Calculated properties

At the DFT-PBEsol level, the band of the symmetric Si-O stretch of O bonded to C and Si (mixed with the Si-C stretch of CH2 bonded to C and Si; one mode per cell) at the reacting site after the step O-H* + Si(nPr)(OMe)3 → O-Si(nPr)(OMe)2* + MeOH on OH-terminated amorphous SiO2 (4.1 OH nm⁻²) (simulation cell of 1.5 nm²) (remark: not checked against measurements; one small patch, and a learned potential made the glass; another conformer than in r2SCAN+rVV10; the product may have lower forms; rough, from few k-points) shows an IR band intensity per simulation cell (sum over both field directions parallel to the surface) of 130 km/mol.